DFT results

Formula, Space group, Functional, Result
Sr2MnIr4Ge3, P-4m2, DFT (r2SCAN), magnetization M 0.00 μ_B/atom
Cu6SnGe, Pmm2, DFT (r2SCAN), partial DOS of Cu 3d states at EF per eV and Cu atom 0.091; partial DOS of Sn 5s states at EF per eV and Sn atom 0.059; partial DOS of Sn 5p states at EF per eV and Sn atom 0.43; partial DOS of Ge 4s states at EF per eV and Ge atom 0.058; partial DOS of Ge 4p states at EF per eV and Ge atom 0.42
MgLaCa, P4/nmm, DFT (r2SCAN), real part ε1 of the complex permittivity for 633 nm light -12; imaginary dielectric function ε2(633 nm) 14
Sn4Ni2LaSr, Amm2, DFT (r2SCAN), zz component of the Sr electric-field-gradient tensor in its principal axis system 2.15 ×10²¹ V/m²; EFG asymmetry parameter η at the Sr site 0.59; magnitude of e²qQ/h at the Sr site 15.9 MHz; highest nuclear quadrupole resonance frequency of strontium 2.57 MHz; zz component of the La electric-field-gradient tensor in its principal axis system 4.70 ×10²¹ V/m²; EFG asymmetry parameter η at the La site 0.71
Sr2Sb2Te, I4/mmm, r2SCAN+rVV10, real part ε1 of the complex permittivity for 633 nm light -0.76; imaginary dielectric function ε2(633 nm) 1.6
ZrPdBa2O6, Fm-3m, hybrid DFT (HSE06), computed band gap 2.81 eV
Ga5Ba2Ge3, P-4m2, DFT (r2SCAN), reflectance (λ = 450 nm) 61 %; reflectance (λ = 550 nm) 60 %; reflectance (λ = 633 nm) 59 %; reflectance (λ = 650 nm) 59 %
SrIrB, Cmce, DFT (r2SCAN), avg. Im ε_inter for λ from 800 to 2500 nm 23
U3SrRb4O12, Im-3m, r2SCAN + spin-orbit coupling, magnitude of the valence-band spin splitting 0.00 meV; valence-band spin-splitting strength αv 0.00 eV Å; energy separation of the spin-split conduction bands 0.00 meV; conduction-band spin-splitting coefficient α 0.00 eV Å
Al2FeMgLa, P4/mmm, DFT (r2SCAN), shear modulus G 47.8 GPa; Young's modulus 115 GPa; Poisson's ratio 0.20; ρ 4.33 g/cm³; bulk modulus 62.9 GPa; universal anisotropy index A^U 1.6
In5RhCa, P4/mmm, DFT (r2SCAN), real part ε1 of the complex permittivity for 633 nm light -12; imaginary dielectric function ε2(633 nm) 24
Ga12Hf, Im-3, DFT (r2SCAN), zz component of the Hf electric-field-gradient tensor in its principal axis system 0.00 ×10²¹ V/m²; zz component of the Ga electric-field-gradient tensor in its principal axis system -5.20 ×10²¹ V/m²; EFG asymmetry parameter η at the Ga site 0.48; magnitude of e²qQ/h at the Ga site 21.5 MHz; highest nuclear quadrupole resonance frequency of gallium 11.2 MHz
ZnFeGe, Pmmm, DFT (r2SCAN), ⟨V_Bader⟩(Fe) 12.2 Å³; ⟨V_Bader⟩(Zn) 15.8 Å³; ⟨V_Bader⟩(Ge) 18.6 Å³
In2BiSbO8, Cmmm, DFT (r2SCAN), stiffness coefficient c11 409 GPa; stiffness coefficient c12 20.7 GPa; stiffness coefficient c13 140 GPa; stiffness coefficient c22 270 GPa; stiffness coefficient c23 121 GPa; stiffness coefficient c33 365 GPa
K2PtSe2, Immm, r2SCAN+rVV10 shifted to the HSE06 gap, computed absorption edge offset above Eg 0.82 eV; photon energy hν at the 10 per micron onset of direct absorption 3.11 eV; α_dir(589 nm) 0.00 per μm; ideal solar cell efficiency for a 0.5 μm thick absorber with direct absorption only 5.7 %
DyLa2Cs3Te6, C2/m, r2SCAN+rVV10 shifted to the HSE06 gap, refractive index in the long-wavelength limit 2.43; high-frequency dielectric constant ε∞ 5.88; refractive index at a wavelength of 589 nm 2.70; optical birefringence (λ → ∞) 0.114; birefringence (λ = 589 nm) 0.204; photon energy hν at the 1 per micron onset of direct absorption 2.70 eV